Computed values

Q: What does MACE-MPA-0+D3(BJ) (machine-learned potential) give for rhombohedral ordered CdSn$_{0.5}$Si$_{0.5}$O$_{3}$ (space group R3)?
A: The bulk modulus is 147 GPa.

Task: estimate the GGA-PBEsol result for InAl2As3 (space group I-4m2).
Answer: bulk modulus 66 GPa